With r2SCAN meta-GGA, we obtain for TiBe4PbO7 (space group P63mc, hexagonal) a ρ of 5.82 g/cm3, a signed distance to the hull of all other phases (positive above) of 23 meV/atom and a cohesive energy (E_coh) of 6.06 eV per atom.
Calculations on Ta4Ti4Sc17C21 (space group P-1, triclinic) with r2SCAN meta-GGA yield a shear modulus of elasticity of 120 GPa and a Young's modulus E of 285 GPa.
With r2SCAN meta-GGA, we obtain for Mn2C (space group I41/amd, tetragonal) an enthalpy of formation of 0.00 eV per atom.
With r2SCAN meta-GGA, we obtain for VS (space group P1) a ρ of 4.26 g/cm3, a signed distance to the hull of all other phases (positive above) of 263 meV/atom and a cohesive energy (E_coh) of 4.87 eV per atom. Measurements on VS (hexagonal, P63/mmc) find a density of 4.89 g/cm³ (theoretical density).